DFT results

| compound | functional | remark | result |
|---|---|---|---|
| COOH(ads) → CO<sub>2</sub>(ads) + H(ads) on the Mo(321) surface | r2SCAN+rVV10//rev-vdW-DF2 | the same calculation in rev-vdW-DF2 missed its lab check | E<sub>a</sub> from the adsorbed reactant 0.66 eV |
| the reaction Ti(N(CH3)2)3(Cp)* → Ti(N(CH3)2)2(Cp)* + N(CH3)2* on Si-terminated C54-TiSi2(111) | optB88-vdW//rev-vdW-DF2 | the same calculation in rev-vdW-DF2 missed its lab check | E<sub>a</sub> from the adsorbed reactant 0.76 eV; apparent activation energy relative to the gas-phase reactant -0.62 eV |